Calculated properties

The N_O–V_O pair in magnesia (charge 0, spin 1/2, about C2v symmetry, nucleus: Mg with 1 N at 2.04 Å and 4 O at 2.04 to 2.13 Å, 3.14 Å from the atom with the most spin, mean of 2 alike) was studied in DD-PBE0 on HSE06 geometries (remark: the isotropic part lacks core polarization), where its ²⁵Mg isotropic hyperfine coupling constant equals -2.09 MHz and its b(²⁵Mg) = (A∥ − a)/2 equals -1.08 MHz.